formula, space group, case, method, remark, result
amorphous In-Ga-Zn oxide (In:Ga:Zn = 5:1:3), -, "O atom (bonded to 3 In; 3.97 Å from the defect) at interstitial H (charge +1; as a hydroxyl; nearest metals Zn at 2.4 Å, In at 2.6 Å, Ga at 2.6 Å, In at 2.8 Å and In at 3.1 Å)", HSE06 on r2SCAN geometries, such values missed their lab check; a learned potential made the glass, ¹⁷O quadrupole coupling constant (C_Q) 5.20 MHz
4H-carborundum, -, "point defect Sb_C, polytype 4H, site C_h, q = +1, N_def = 1E20 cm^-3, carrier scattering excluded, direction-averaged", HSE06 (partly with r2SCAN force constants) + T-matrix and Boltzmann transport, "the same calculation in r2SCAN missed its lab check on dopants that give free carriers; the defect's scattering is probably a little low; from a small supercell, whose images affect the defect strongly", decrease in the lattice contribution to the thermal conductivity at room temperature 68 %; defect contribution to the thermal resistivity at room temperature 4.5 m K/kW
reaction [VOF₄(H₂O)]⁻(aq) ⇌ [VOF₄(OH)]²⁻(aq) + H⁺(aq), -, -, r2SCAN-D4/SMD//B3LYP-D4 with no outer waters and a literature proton hydration energy, the same calculation in ωB97M-V/SMD missed its lab check; the method's mean absolute error on like measurements is 4.0 log units, −log Ka at 25 °C 13.4
amorphous Ga-Zn-O with Ga:Zn = 1:5, -, "Zn atom (bonded to 4 O; 2.50 Å from the defect) at interstitial H (charge -1; as a hydroxyl; nearest metals Ga at 2.4 Å, Zn at 2.5 Å, Zn at 2.5 Å, Zn at 2.6 Å and Zn at 3.0 Å)", r2SCAN, "not checked against measurements; a learned potential made the glass; it may ionize in a larger cell; metals trap two of the electrons, and in HSE06 such forms are almost never as stable as charge +1; includes a lasting rearrangement of the glass; without the cell's charged background, about 0.2 eV higher per unit of positive charge; with the core hole its sign may differ", "Zn 1s binding energy shift in the initial-state approximation, relative to the Zn mean in the pristine film -0.51 eV; Zn 1s binding energy shift in the initial-state approximation, relative to the same atom without the defect -0.23 eV"
[BCl₂(OH₂)]⁻ (loose complex) → Cl⁻ + BCl(OH₂) in the gas phase, -, -, ωB97M-V//ωB97X-D3(BJ), "not checked against measurements; a ligand is only loosely held, with no true bond", dissociation energy D_0 1.68 eV
gaseous Al(NMe2)⁺, -, "doublet, cation of: (dimethylamido)aluminium", ωB97X-D3(BJ), -, zero-point energy 2.163 eV
PtCl(CO)⁻ formation through loss of neutral CO in DEA to gaseous PtCl(CO)₂, -, -, ωB97M-V//ωB97X-D3(BJ), not checked against measurements, thermochemical onset at 0 K -2.52 eV
CCHCHCCCHO adsorbed on Ir(211), -, -, rev-vdW-DF2, -, "shortest C-Ir distance (adsorbate C, surface Ir) 1.99 Å; shortest O-Ir distance (adsorbate O, surface Ir) 2.20 Å; maximum C-C bond length within the adsorbate 1.47 Å; internal C-O bond length of the adsorbate 1.26 Å"
"O at the Cu(111)/Ta₂N(0001) coincidence interface (trigonal Ta₂N, Ta-terminated)", -, "area per solute 0.72 nm², supercell with 13:9 surface cells, rotation angle 13.9°, in-plane strains in Ta₂N of -1.2% and -1.2%", RPBE, "the same calculation in r2SCAN missed its lab check; an idealized interface, with no sites tried inside the Ta2N; the conductor would break within itself first", "ΔW_sep per solute atom (Rice-Wang), solute on the Ta₂N fracture surface, negative for embrittlement -2.46 eV"
"β-Si3N4(0001) with 6.0 OH and 6.0 NH per nm², carrying the product of O-H* + MoF6 → O-MoF5* + HF", -, "reaction MoF5* + H2 → MoHF4* + HF, 1.50 nm² supercell, gas pressure 10 Pa", transition-state theory on HSE06-D3(BJ)//r2SCAN+rVV10, not checked against measurements; the slab has a lower form, "log₁₀ of the net reaction rate per surface site (s⁻¹) at 150 °C, side reactions ignored -15.0; log₁₀ of the net reaction rate per surface site (s⁻¹) at 250 °C, side reactions ignored -11.7; log₁₀ of the net reaction rate per surface site (s⁻¹) at 350 °C, side reactions ignored -9.5; log₁₀ of the net reaction rate per surface site (s⁻¹) at 450 °C, side reactions ignored -7.9"
an isolated pair of neutral H and Ta atoms, -, "lowest electronic state found, head-on collision, by centre-of-mass energy", scalar-relativistic PBE0, not checked against measurements, internuclear separation at closest approach for E = 300 eV 0.3666 Å; internuclear separation at closest approach for E = 1000 eV 0.2216 Å; internuclear separation at closest approach for E = 3000 eV 0.128 Å
Al (aluminium), "Fm3̄m, #225", "unsupported nanowire of diameter 0.59 nm with its axis along [111], made, 12 atoms/cell", PBEsol on rescaled r2SCAN geometries, not checked against measurements; partly reconstructed from the ideal cut, excess energy with respect to bulk at 0 K 0.811 eV per atom; excess energy per unit nominal surface area at 0 K 1.20 J m-2
"freestanding ZrO₂ membrane with (110) faces and 6 cation layers, derived from the tetragonal P42/nmc polymorph", -, "hkl for a 3.6 × 3.6 × 5.2 Å cell, ε_biax = +1.5%, bare, symmetry enforced", one-shot HSE06 on r2SCAN+rVV10 orbitals and geometries, not checked against measurements; keeps its phase only while its symmetry is held; the k-mesh can miss a band edge, E_vac − E_VBM averaged over both surfaces 7.97 eV; mean electron affinity of the two faces 3.32 eV; calculated band-gap energy (counting any surface states) 4.65 eV
gas-phase dissociative electron attachment e⁻ + SiMe3(CH2Ph) → SiMe3⁻ + CH2Ph, -, -, r2SCAN-D4//ωB97X-D3(BJ), not checked against measurements, thermochemical onset at 0 K 2.41 eV
gas-phase dissociative electron attachment e⁻ + TiCp(OH)2 → TiCp(OH) + OH⁻, -, -, B2GP-PLYP-D3(BJ)//ωB97X-D3(BJ), not checked against measurements, thermochemical onset at 0 K 3.13 eV
a-InGaZnO₄ obtained at a quenching rate of 3 K ps⁻¹, -, "O atom (neighbours Ga at 1.87 Å (which has 4 O), Ga at 1.98 Å (5 O), In at 2.16 Å (5 O); 2.53 Å from the defect) at interstitial H (charge 0; as H on metal; nearest metals In at 2.0 Å, Ga at 2.1 Å, Ga at 2.7 Å, Ga at 2.7 Å and In at 2.8 Å)", HSE06 on r2SCAN geometries, a learned potential made the glass; the structure isn't a minimum in HSE06; this form is never the stable one in HSE06, oxygen-17 isotropic hyperfine coupling (HFC) -9.2 MHz; ¹⁷O hyperfine principal value (smallest in magnitude) 5.8 MHz; intermediate-magnitude principal component of the oxygen-17 hyperfine interaction 6.2 MHz; largest-magnitude principal component of the oxygen-17 hyperfine interaction -39.5 MHz